Task: estimate the TASK result for a Si vacancy near the Si$_3$N$_4$/Si(001) interface (5.5 Å into the Si from interface 2, Si coordination 4) (remark: one site in one model; the same calculation in HSE06 missed its lab check).
Answer: effective correlation energy U_eff at charge state -1 0.23 eV

Q: What does r2SCAN+rVV10//rev-vdW-DF2 give for the elementary step CH$_3$CH$_2$OH* → CH$_3$CH$_2$O* + H* on Cl-covered Rh(111) with 6.0 preadsorbed Cl atoms per nm² (in-plane cell area 1.01 nm²) (remark: the same calculation in rev-vdW-DF2 missed its lab check on clean surfaces' barriers; any barrier to entering the layer is left out; the slab's lower magnetic state isn't used)?
A: The apparent activation barrier, referenced to the gas-phase reactant is 0.13 eV.

Task: estimate the ωB97X-D3(BJ) result for gaseous Y(EtCp)3 (name: tris(ethylcyclopentadienyl)yttrium).
Answer: zero-point energy E$_{ZP}$ 11.560 eV

Q: What does r2SCAN give for yttrium on the zirconium site in Hf1 O4 Zr1 (#4) (alloy with ordered site occupancies)?
A: The number of unpaired electrons (q = +1) is 0.0, the number of unpaired electrons (q = 0) is 1 and the number of unpaired electrons (q = -1) is 0.0.

Task: estimate the harmonic transition-state theory on rev-vdW-DF2 result for decomposition of adsorbed NH$_2$NH to adsorbed NH$_2$ and adsorbed NH on the W(110) surface (remark: this method missed its lab check on barriers).
Answer: decadic logarithm of the forward rate coefficient in s⁻¹ at 200 °C 10.3, decadic logarithm of the forward rate coefficient in s⁻¹ at 300 °C 10.9, decadic logarithm of the forward rate coefficient in s⁻¹ at 400 °C 11.3 and log10(k$_{rev}$/s⁻¹) at 300 °C, per site at unit coverages -11.4

Q: What does ωB97X-D3(BJ) give for gaseous Si(CH3)2(N(CH3)2)(OSi(OSiH3)3)?
A: The μ is 2.49 D.

Q: What does r2SCAN+rVV10 give for monoclinic (P21/c) HfO2 with La on 12.5% of the cation sites and compensating vacancies on 3.12% of the O sites (stress-free, one quasi-random Hf28La4O62 cell) (remark: not checked against measurements)?
A: The total energy relative to the ferroelectric orthorhombic phase (Pca21) is -2.5 meV per formula unit.

Task: estimate the transition-state theory on ωB97M-V//r2SCAN+rVV10 result for (cyclopentadienyl)tris(dimethylamido)hafnium adsorbed on a full inhibitor layer of trichloro(propyl)silane (bound by Si(nPr)Cl3 + H* → SiC3H7Cl2* + HCl; 2.6 per nm²), less one molecule per cell, on amorphous Si3N4 with 4.3 NH2 and 4.3 NH per nm² (1.16 nm² cell, gas at 10 Pa) (remark: not checked against measurements; one patch of a glass that a learned potential made; the slab has a lower form; with estimated vibrations).
Answer: common logarithm of the fraction of sites occupied by the intact molecule at equilibrium at 250 °C, disregarding reactions -8.1

Task: estimate the r2SCAN-D4//PBE0-D3(BJ) result for the gas-phase reaction TeH(NCO) → TeH + NCO (remark: not checked against measurements; spin-orbit coupling is treated only roughly).
Answer: bond-breaking enthalpy at 298 K 227.3 kJ/mol

Q: What does ωB97M-V//ωB97X-D3(BJ) give for the gas-phase dissociation IrMe(CO)2⁺ → IrMe(CO) + CO⁺ (remark: not checked against measurements)?
A: The reaction energy for dissociation at 0 K is 8.29 eV.

Task: estimate the r2SCAN+rVV10 result for the removal of one surface atom as GaF3(g) on rearranged, initially bare β-Ga$_2$O$_3$(010) with 7.3 O/nm² each replaced by 2 F (surface area of 1.37 nm² per cell) (remark: not checked against measurements; a rebuilt layer, which a real surface needn't reach; an upper bound).
Answer: ΔE$_{removal}$ at the most favorable site found, with any ligands drawn from the surface 4.73 eV

Q: What does HSE06 give for F on O's site in HfO2 (Pca21) (charge 0, spin 1/2, on the O site with 3 Hf at a mean 2.10 Å, about C1 symmetry, nucleus: Hf with 7 O at 2.06 to 2.22 Å, 3.38 Å from the atom with the most spin) (remark: hardly checked against measurements for such a metal; this charge is never the stable one; the electron may be partly the host's own; the orbital term is left out, and may be large; the isotropic part lacks core polarization)?
A: The ¹⁷⁷Hf Fermi contact hyperfine interaction is 30.7 MHz and the b(¹⁷⁷Hf) in A∥ = a + 2b is -0.96 MHz.